Simulation summary

* Mo4Se7S (R3m), 2D slab, N = 2 layers: HSEsol computed min. direct gap 1.908 eV